{"compound": "Ca2GeI6", "space_group": "R-3m", "method": "PET-OMAD-S+D3(BJ) (machine-learned potential)", "softest optical mode frequency at q = 0 (negative if unstable) [cm⁻¹]": 18.75}
{"compound": "VCsAs2", "space_group": "Fd-3m, No. 227", "method": "DFT-HSE06", "volume per atom [Å³/atom]": 36}
{"compound": "PdPtMg2", "space_group": "P4/mmm, No. 123", "method": "DFT-HSE06", "volume per atom [Å³/atom]": 16}
{"compound": "IrHf3Zr2", "space_group": "R-3m, No. 166", "system": "fixed Zr2Ti3Ir cell", "method": "MS-PBEl", "electronic density of states near the Fermi level (within about 0.2 eV) [states/eV per atom]": 0.783}
{"compound": "ordered Ga0.875Al0.125", "space_group": "Fm-3m, No. 225", "method": "DFT-PBEsol", "volume per atom [Å³/atom]": 17}
{"compound": "GaPd2AlSr", "space_group": "I-4m2, No. 119", "method": "DFT-HSE06", "electronic density of states near the Fermi level (within about 0.2 eV) [states/eV per atom]": 0.409}
{"compound": "Al3In4P6Sb", "space_group": "Cm, No. 8", "system": "+3% [001]/[010] shear strain", "method": "LMBJ", "theoretical Eg [eV]": 1.7}
{"compound": "Sn2Ge9Si", "space_group": "P3m1, No. 156", "method": "r²SCAN+SOC", "volume per atom [Å³/atom]": 25}